DFT results

LiAgF3 in P21/c by DFT (r2SCAN) => crystallographic density D_x 4.39 g/cm3, E_hull (compound itself excluded from the hull) 48 meV atom⁻¹, atomization energy per atom 3.43 eV/atom
RaMgAcTaO6 in R-3m by DFT (r2SCAN) => crystallographic density D_x 9.19 g/cm3, E_hull (compound itself excluded from the hull) 20 meV atom⁻¹, atomization energy per atom 6.51 eV/atom
Nb3Br7 in I4/mmm by r2SCAN+D4 => crystallographic density D_x 4.81 g/cm3, E_hull (compound itself excluded from the hull) 30 meV atom⁻¹
TlCoF4 in P4/mmm by r2SCAN+U => crystallographic density D_x 6.03 g/cm3, E_hull (compound itself excluded from the hull) 82 meV atom⁻¹
CuFeSeS in C222 by DFT (r2SCAN) => crystallographic density D_x 4.66 g/cm3, E_hull (compound itself excluded from the hull) 79 meV atom⁻¹, atomization energy per atom 3.90 eV/atom
Ca2MnO3 in Immm by r2SCAN+U => crystallographic density D_x 3.96 g/cm3, E_hull (compound itself excluded from the hull) 21 meV atom⁻¹
In3SbSe3 in R3m by optB86b-vdW => crystallographic density D_x 5.81 g/cm3, E_hull (compound itself excluded from the hull) 160 meV atom⁻¹
MnThTe3 in Cmcm by r2SCAN+rVV10 => crystallographic density D_x 7.54 g/cm3, E_hull (compound itself excluded from the hull) -24 meV atom⁻¹, atomization energy per atom 4.57 eV/atom
SrLaNi4P4 in P4/mmm, ISPIN = 1 by DFT (r2SCAN) => crystallographic density D_x 5.92 g/cm3, atomization energy per atom 4.75 eV/atom, electronic density of states at the Fermi level N(E_F) 0.62 per eV per atom
Pt5Cu4Sb in P-1 by DFT (r2SCAN) => crystallographic density D_x 15.66 g/cm3, atomization energy per atom 4.87 eV/atom, electronic density of states at the Fermi level N(E_F) 0.371 per eV per atom
KFe2OF5 in P4/mmm by r2SCAN+U => crystallographic density D_x 3.58 g/cm3, E_hull (compound itself excluded from the hull) 61 meV atom⁻¹
HfOS in P63mc by r2SCAN+rVV10 => crystallographic density D_x 8.05 g/cm3, E_hull (compound itself excluded from the hull) 130 meV atom⁻¹, atomization energy per atom 6.93 eV/atom